Computed values

With r²SCAN, with a whole hole, we obtain for Sr2NCl in R-3m (element: N, hole: whole) a N K-edge E0 (first inflection, FCH) of 397.4 eV, a position of the first N K-edge XANES peak (full core hole) of 398.4 eV, a cross-section σ at the first nitrogen K-edge NEXAFS peak with a full 1s hole of 1.828 Mb and an energy of the strongest N K-edge peak (full core hole) of 398.4 eV.